formula & space group & theory & result \\
\hline
CsCrF3 & P4/mmm & HSE06 & narrowing of the HSE06 gap on aligning the spins 1.04 eV; HSE06 gap with parallel spins 2.25 eV \\
molybdenum dibromide dioxide (MoO2Br2) & Cc & r²SCAN+rVV10 & density 4.27 g/cm³; energy above competing phases -33 meV/atom; cohesive energy 4.35 eV/atom \\
CuNbO3 & C2/m & r2SCAN & density 4.71 g/cm³; energy above competing phases 47 meV/atom; cohesive energy 5.90 eV/atom \\
Rh2Cd2Tl & P4/mmm & r2SCAN & formation energy -0.1 eV per atom \\
Mn2Be3Ge & P63/mmc & HSE06 & calculated band gap 0.0 eV \\
Na(NH3)BH4 & Cc & r2SCAN & formation energy -0.3 eV per atom \\
bismuth(III) selenide (Bi2Se3) & P212121 & r²SCAN+rVV10 & share of Bi s in the valence edge 8 % \\
Ga2SO2F4(SO4)2 & P1 & r²SCAN+rVV10 & formation energy -1.8 eV per atom \\